[PET-OMAD-S (machine-learned potential)] Ti8NbWN10 (Cmmm): bulk modulus B = 290 GPa
[PET-MAD-S 1.6+D3(BJ) (machine-learned potential)] ordered GaTe0.25Se0.5S0.25 (P2/m): bulk modulus B = 31 GPa
[r²SCAN] V2ZrCrN4 (Pmmm): bulk modulus B = 232 GPa
[GGA-PBEsol] Cs2ScCoBr6 (P-3m1): bulk modulus B = 17 GPa
[PET-MAD-S 1.6 (machine-learned potential)] RaPo3 (P4/mbm): bulk modulus B = 29 GPa
[MACE-MPA-0 (machine-learned potential)] MgHf2Zr2N5 (Cm): bulk modulus B = 225 GPa
[MACE-MPA-0 (machine-learned potential)] MnRuCoSn (F-43m): bulk modulus B = 179 GPa
[GGA-PBEsol] LaRhNiP2 (P4/nmm): bulk modulus B = 161 GPa